We ran r2SCAN meta-GGA on Co4Ge3Sb6Te3 (space group R-3) and found that its magnetization M is 0.00 μB per atom. We ran DFT (PBEsol) on Al3W4B4 (space group Immm) and found that its magnetization M is 0.00 μB per atom. We ran r2SCAN meta-GGA on LiMn2Te3 (space group P6322) and found that its magnetization M is 1.50 μB per atom. We ran r2SCAN meta-GGA on Ti3MgBi2Sr2O12 (space group C2) and found that its magnetization M is 0.00 μB per atom. When LiNiGa (space group P-3m1) is calculated with r2SCAN meta-GGA, the magnetization M is 0.00 μB per atom. When ReNb4N2 (space group I4/mmm) is calculated with r2SCAN meta-GGA, the magnetization M is 0.00 μB per atom. When BiLiCs2O3 (space group P2_13) is calculated with HSE06 hybrid DFT, the magnetization M is 0.00 μB per atom. When ZrAsTe (space group Immm) is calculated with r2SCAN meta-GGA, the magnetization M is 0.00 μB per atom. We ran r2SCAN meta-GGA on Ba3IrO6 (space group C2/m) and found that its magnetization M is 0.00 μB per atom. When Mn3Ba (space group P6_3/mmc) is calculated with r2SCAN meta-GGA, the magnetization M is 0.00 μB per atom. We ran r²SCAN+U on Bi2FeGaO6 (space group P1) and found that its magnetization M is 0.00 μB per atom. When rock-salt ThSe is calculated with r2SCAN meta-GGA, the magnetization M is 0.00 μB per atom. When Si5N6 (space group P2_1/m) is calculated with r2SCAN meta-GGA, the magnetization M is 0.00 μB per atom. We ran r²SCAN+rVV10 on MgLi2SiS4 (space group Pc) and found that its magnetization M is 0.00 μB per atom. We ran r2SCAN meta-GGA on AlSi8As (space group R3m) and found that its magnetization M is 0.00 μB per atom. We ran r2SCAN meta-GGA on LiCa4Ni3H12 (space group Im-3m) and found that its magnetization M is 0.00 μB per atom. When ZnCu2SiTe3S (space group Cm) is calculated with HSE06 hybrid DFT, the magnetization M is 0.00 μB per atom. We ran r²SCAN+U on AlIr5V6O24 (space group C2/m) and found that its magnetization M is 0.00 μB per atom. When InNb6Si (space group Pm-3) is calculated with r2SCAN meta-GGA, the magnetization M is 0.00 μB per atom. We ran r2SCAN meta-GGA on InNiZrLi (space group F-43m) and found that its magnetization M is 0.00 μB per atom. We ran r²SCAN+rVV10 on BiSbS4 (space group C2/m) and found that its magnetization M is 0.00 μB per atom. When SrInGaO4 (space group Pnma) is calculated with r2SCAN meta-GGA, the magnetization M is 0.00 μB per atom. When Ta2Ti2SrBa2KO12 (space group R-3m) is calculated with r2SCAN meta-GGA, the magnetization M is 0.00 μB per atom. When WV2O8 (space group Cm) is calculated with r²SCAN+rVV10, the magnetization M is 0.00 μB per atom.